DFT results

We ran DFT (r2SCAN) on LaNi₂Ir (No. 160) and found that its unscreened plasma energy of free electrons is 3.52 eV, its least unscreened plasma energy over polarisations is 2.30 eV, its lowest plasmon is 9.05 eV, its plasmonic quality −ε1/ε2 at 633 nm is 0.09, its sunlight absorbed by an opaque piece is 41 % and its daylight through a 10 nm film is 25 %.